Computed values

## tetragonal MnNiN$_2$(110) surface [I-42d], 9.0 Å slab
r²SCAN results
work function: 5.02 eV

## CoAu2Zn5 [I4/mmm], (100) surface, 3.9 Å film
HSE results
work function: 4.33 eV

## hexagonal Ca$_2$CuAl$_3$(10-10) surface [P6$_3$/mmc], 9.7 Å slab
GGA-PBEsol results
work function: 2.98 eV

## Sn5S6Se4, As substituting for S (site 2 of 3) in a sheet, 1 in 12
EV93 results
work function: 5.78 eV

## Si4C [I41/amd], (110) surface, 9.9 Å film
BEEF-vdW results
work function: 4.71 eV

## TaPd2 [Immm], (100) surface, 4.3 Å film
HSE results
remark: doubtful
work function: 4.54 eV

## trigonal Ag$_4$CuIn$_3$(11-20) surface [P3m1], 6.1 Å slab
GGA-PBEsol results
work function: 4.23 eV

## V3PtN [C2/m], (100) surface, 17.6 Å film
rev-vdW-DF2 results
work function: 4.98 eV

## Cu8Se [I4/mmm], (100) surface, 15.6 Å film
r²SCAN results
remark: doubtful: the cells may differ in a second way, such as a distortion that only some of them made, so their differences needn't come from the stated change
work function: 5.01 eV

## tetragonal TiZn(101) surface [P4/mmm], 9.0 Å slab
r²SCAN results
work function: 4.39 eV

## PdS [P42/mmc], (101) surface, 6.0 Å film
r²SCAN results
work function: 5.94 eV

## tetragonal Ti$_3$CrRu$_4$(110) surface [P4/mmm], 4.3 Å slab
GGA-PBEsol results
work function: 4.46 eV